DFT results

InMoO3 [P-1]
functional: DFT (r2SCAN)
ΔE_f: -1.7 eV atom⁻¹